Cr2Mn3Al (P4/mmm, #123), under 20 GPa by PBEsol => average volume per atom 10.4 Å³ per atom
In2B2O4SeS (Cm) by PBEsol => average volume per atom 17.4 Å³ per atom
Mg2Zr2Al (I4/mmm, #139) by HSE12 => average volume per atom 21.1 Å³ per atom
Pb3SnS4 (P4/mmm, #123) by r2SCAN-L => average volume per atom 26.3 Å³ per atom